Ru(0001), with a quarter layer of O in hcp hollows (2×2), surface Ru atom (bonded to 9 Ru, and to 2 C of the adsorbate; 1.1 Å below the adsorbate-free surface's top heavy atom; one of 2 alike) beside reacted PhSH (split into C6H5S (on O and Ru) and H (on Ru)), coverage 0.99 per nm² / RPBE ΔSCF on r²SCAN+rVV10 geometries (remark: its lab check passed, but had no case like this; other products may be lower) / Ru 3d5/2 BE (vs. EF, one-point calibration to experiment) 279.65 eV / Ru 3d5/2 relative binding energy (substrate line set to zero) -0.35 eV